Within r²SCAN+rVV10, rhombohedral tetracesium lead hexabromide is found to have a nearest neighbours (Pb–Br) of 3.03 Å and a nearest neighbours (Cs–Br) of 3.55 Å.